Ti2NbPd8 in C2/m, (001) surface, 18.0 Å film
functional: PET-MAD-S 1.6 (machine-learned potential)
surface formation energy: 1.94 J m-2

monoclinic UCaBa₂O₆ (010) surface in P2₁/c, monoclinic, t_film = 12.2 Å
functional: r²SCAN
surface formation energy: 1.15 J m-2

tetragonal CrMo₈ (100) surface in I4/mmm, tetragonal, t_film = 9.3 Å
functional: HSE
remark: doubtful: it includes the strain energy of another functional's geometry
surface formation energy: 3.51 J m-2

monoclinic Rb₂TeO₂F₄ (110) surface in C2/m, monoclinic, t_film = 5.2 Å
functional: HSE
surface formation energy: 0.17 J m-2

cubic AuPdCa₂ (110) surface in Fm3̄m, cubic, t_film = 7.5 Å
functional: r²SCAN
surface formation energy: 0.75 J m-2

orthorhombic V₃C (010) surface in Pnma, orthorhombic, t_film = 6.5 Å
functional: HISS
remark: doubtful: it includes the strain energy of another functional's geometry
surface formation energy: 2.75 J m-2

rhombohedral Al₄Cu₂Co (112̄0) surface in R3̄m, rhombohedral, t_film = 4.1 Å
functional: r2SCAN+rVV10
remark: doubtful: it includes the strain energy of another functional's geometry
surface formation energy: 1.63 J m-2

TaPd3 in Pmmn, (100) surface, 4.5 Å film
functional: PET-OMAD-S (machine-learned potential)
surface formation energy: 1.87 J m-2